{"formula": "RbPd2", "sg": "Fd-3m", "xc": "GGA-PBEsol", "elastic shear modulus [GPa]": 34, "elastic modulus [GPa]": 89}
{"formula": "CaGeO3", "sg": "C2/c", "xc": "r²SCAN", "crystal density [g/cm^3]": 3.98, "energy above the convex hull of competing phases [meV atom⁻¹]": 14, "E_coh [eV atom⁻¹]": 5.42, "experiment": "CaGeO3 (perovskite, Pnma): density = 5.17 g/cm³"}